Computed values

Crystal	Symmetry	Functional	DOS_bulk(E<sub>F</sub>) [states/(eV atom)]
Ru	P6<sub>3</sub>/mmc, no. 194	PBEsol + non-self-consistent spin-orbit coupling on rescaled r²SCAN geometries	0.780
NbP	I4<sub>1</sub>md, no. 109	PBEsol on rescaled r²SCAN geometries	0.0484